Calculated properties

Compound; Space group; System; Method; Remark; Result
Hf3ZrN4; Cmmm; -0.75% biaxial strain in the (001) plane; MACE-MPA-0 (machine-learned potential); -; "elastic strain energy 1.932 meV/atom; direction-averaged in-plane stress σ_ip (positive for tension) -3.552 GPa"
orthorhombic tridymite (silicon(IV) oxide); C222_1, #20; +1.5% uniaxial deformation along [100]; non-SCC DFTB (tight binding); -; "elastic strain energy 0.437 meV/atom; axial stress under uniaxial loading (tensile positive) 0.663 GPa"
Au2NiO4; I4_1/a, #88; +1% biaxial strain parallel to (001); DFT-PBE; -; "elastic strain energy 1.827 meV/atom; direction-averaged in-plane stress σ_ip (positive for tension) 2.458 GPa"
indium monoarsenide (InAs); -; uniaxially strained by +2% along [111], zero transverse strain; DFT-PBEsol; -; "elastic strain energy 3.188 meV/atom; axial stress under uniaxial loading (tensile positive) 1.990 GPa"
AgBiCl4; -; sheet, uniaxial strain of +4% parallel to the shortest primitive vector; PET-OMat-S (machine-learned potential); -; "elastic strain energy 5.589 meV/atom; σ_2D (uniaxial, tensile positive) 0.872 N/m"
Al10CoMo; R-3, #148; +1.6% biaxial strain parallel to (0001); PET-OMat-S (machine-learned potential); -; "elastic strain energy 4.323 meV/atom; direction-averaged in-plane stress σ_ip (positive for tension) 2.728 GPa"
BiSbTe3; P2/m, #10; +2% uniaxial deformation along [010]; vdW-DF-cx; doubtful; elastic strain energy 1.808 meV/atom
SSeZr; P3m1, #156; +1.2% uniaxial deformation along [11-20]; PET-OMAD-S+D3(BJ) (machine-learned potential); -; "elastic strain energy 1.001 meV/atom; axial stress under uniaxial loading (tensile positive) 1.278 GPa"
rocksalt columbium carbide; Fm-3m, #225; (001)-plane biaxial strain: -2.4%, cell clamped out of plane; PET-OMat-S (machine-learned potential); -; "elastic strain energy 32.77 meV/atom; direction-averaged in-plane stress σ_ip (positive for tension) -20.87 GPa"
Ba2O6SnZr; P4/mmm, #123; +1.2% biaxial strain parallel to (110); MACE-MPA-0+D3(BJ) (machine-learned potential); -; "elastic strain energy 3.874 meV/atom; direction-averaged in-plane stress σ_ip (positive for tension) 3.404 GPa"
ZrPdS4; P2/m; +2.4% biaxial strain in the (100) plane; rVV10; -; "elastic strain energy 8.961 meV/atom; direction-averaged in-plane stress σ_ip (positive for tension) 2.700 GPa"
N4Nb2TiZr; R3m, #160; +1% biaxial strain parallel to (0001); PET-OMat-S (machine-learned potential); -; "elastic strain energy 2.054 meV/atom; direction-averaged in-plane stress σ_ip (positive for tension) 3.015 GPa"
paraelectric LiNbO3; R-3c; -1.5% biaxial strain in the (0001) plane; DFT-PBEsol; -; "elastic strain energy 4.323 meV/atom; direction-averaged in-plane stress σ_ip (positive for tension) -4.485 GPa"
SSeSn; P-3m1, #164; -2.4% biaxial strain parallel to (0001); r2SCAN+D3(BJ); -; "elastic strain energy 13.83 meV/atom; direction-averaged in-plane stress σ_ip (positive for tension) -3.905 GPa"
C2Cd2Co3Ni3; P4mm, #99; +1% biaxial strain parallel to (110); PET-OMat-S (machine-learned potential); -; "elastic strain energy 2.043 meV/atom; direction-averaged in-plane stress σ_ip (positive for tension) 2.853 GPa"
carborundum (SiC); P-6m2, #187; +1.2% biaxial strain parallel to (0001); rev-vdW-DF2; -; "elastic strain energy 8.246 meV/atom; direction-averaged in-plane stress σ_ip (positive for tension) 7.813 GPa"
Cu2NiSn; Amm2, #38; -2.4% uniaxial deformation along [010]; SevenNet-0 (machine-learned potential); -; "elastic strain energy 2.052 meV/atom; axial stress under uniaxial loading (tensile positive) -2.043 GPa"
germanium(IV) selenide (GeSe2); -; sheet, +3.2% in-plane biaxial strain; DFT-r2SCAN; -; "elastic strain energy 21.23 meV/atom; mean in-plane stress (σ_xx + σ_yy)/2 (negative in compression) 2.914 N/m"
AlCoCu2; P-3m1, #164; uniaxially strained by +1.5% along [0001], zero transverse strain; EAM (force field); -; "elastic strain energy 1.362 meV/atom; axial stress under uniaxial loading (tensile positive) 2.256 GPa"
MoS3TeW; P3m1, #156; -3% biaxial strain parallel to (0001); PET-OMat-S+D3(BJ) (machine-learned potential); -; "elastic strain energy 24.96 meV/atom; direction-averaged in-plane stress σ_ip (positive for tension) -7.185 GPa"
gallium monoarsenide (GaAs); -; uniaxially strained by -3% along [001], zero transverse strain; GFN1-xTB (tight binding); -; "elastic strain energy 5.581 meV/atom; axial stress under uniaxial loading (tensile positive) -2.491 GPa"
InGa6AlN8; Pm; -0.5% biaxial strain in the (010) plane; GFN1-xTB (tight binding); -; "elastic strain energy 0.393 meV/atom; direction-averaged in-plane stress σ_ip (positive for tension) -0.944 GPa"
C2MoNb; Pmm2, #25; +1% biaxial strain parallel to (001); CHGNet 0.3.0 (machine-learned potential); -; "elastic strain energy 2.586 meV/atom; direction-averaged in-plane stress σ_ip (positive for tension) 3.526 GPa"
TiPtSi2; Pmmm; -1.2% uniaxial strain along [010]; PET-OMat-S (machine-learned potential); -; "elastic strain energy 0.480 meV/atom; axial stress under uniaxial loading (tensile positive) -0.222 GPa"